We ran PBEsol on Cu2Sb-type MnAlGe in P4/nmm and found that its density of states within about 0.2 eV of the Fermi level is 0.538 states/eV per atom, its spin polarisation near the Fermi level is -52.10 % and its largest spin moment on one atom is 1.726 μB. In the lab, MnAlGe (P4/nmm) shows an ordered moment of 1.7 μB (Cu2Sb type, for Mn, M(I) site).
When the neutral point defect Mo_S in MoSSe in P-6m2 (biaxially strained by +2% in the (0001) plane, cell of 24 atoms) is calculated with rev-vdW-DF2, the theoretical gap between filled and empty levels is 0.082 eV.
When the neutral point defect V_W (site 1 of 2) in niobium tungsten molybdenum silicide (NbW2MoSi8) in P2/m (24-atom supercell) is calculated with LDA, the mean outward shift of the defect site's first shell of neighbours is -0.036 Å and the largest shift of a host atom is 0.057 Å.
When the point defect Sc_Lu in B2 LuIr in Pm-3m (doped with 25% scandium) is calculated with BLYP (remark: doubtful), the density of states within about 0.4 eV of the Fermi level is 0.434 states/eV per atom.
When the (11-20) facet of vanadium niobium nitride (VNbN2) in P-6m2 (slab thickness = 7.1 Å) is calculated with PBEsol, the mean distance to the nearest neighbour is 2.017 Å, the distance between the film's outermost nuclei is 5.678 Å and the shortest distance between two atoms is 1.895 Å.
When the (001) surface of rock-salt AgCl in Fm-3m (5.4 Å film) is calculated with PBEsol, the surface energy is 0.18 J/m2.
When barium copper cobalt arsenide (BaCuCoAs2) in I-4m2 is calculated with PET-OMat-S (machine-learned potential), the bulk modulus is 58 GPa.
When tungsten titanium carbide (WTi5C6) in P-1 is calculated with r2SCAN, the density of states within about 0.4 eV of the Fermi level is 0.250 states/eV per atom.